intermetallic Fe3Co3Pd2 in No. 99 (pressure: 6 GPa) was studied in DFT-PBEsol, where its volume equals 11.6 Å³/atom.
Within DFT (r2SCAN), RhPd8 in I4/mmm (+2.25% biaxial strain in the (001) plane) is found to have a volume of 15.0 Å³/atom.
Within PET-OMat-S (machine-learned potential), intermetallic Rh3CuZn4 in No. 63 is found to have a shear modulus (Hill average) of 62.13 GPa, a Young's modulus (Hill average) of 164.6 GPa, a Poisson's ratio (Hill average) of 0.324, a longitudinal speed of sound in a polycrystal of 4.969 km/s, a transverse speed of sound in a polycrystal of 2.534 km/s and an elastic Debye temperature of 354.2 K.
Within DFT-PBEsol, intermetallic Fe5Co3PtNi in No. 99 is found to have a formation energy of -0.02 eV/atom.
intermetallic WMo6 in No. 12 was studied in WC, where its density of states within about 0.2 eV of the Fermi level equals 0.632 states/eV per atom.
intermetallic Fe3Co2 in No. 164 (under biaxial strain of -4.5% in the (0001) plane, other dimensions fixed) was studied in PET-OMat-S (machine-learned potential), where its energy relative to the unstrained cell equals 62.61 meV/atom and its mean in-plane stress, positive in tension equals -18.76 GPa.
Within DFT-PBEsol, Lu6TeSSe in No. 8 (lattice fixed to that of Sc6TeSSe) is found to have a mean distance to the nearest neighbour of 2.684 Å and a mean distance from the Lu site to its first shell of neighbours of 2.874 Å.
Within hybrid DFT (HSE06), intermetallic WMoIrRh in No. 47 is found to have a calculated band gap of 0.00 eV.